Simulation summary

Task: estimate the r2SCAN+rVV10 result for a neutral Al atom on Ge's site in Cl-passivated Ge(110) (in-plane supercell area 1.36 nm²) (remark: includes the strain of a crowded layer).
Answer: mean length of the Al atom's bonds to the host (in the top atomic layer) 2.50 Å, mean length of the Al atom's bonds to the host (in the second atomic layer) 2.46 Å, mean length of the Al atom's bonds to the host (in the third atomic layer) 2.46 Å, mean length of the Al atom's bonds to the host (in the fourth atomic layer) 2.46 Å and mean length of the Al atom's bonds to the host (in the sixth atomic layer) 2.45 Å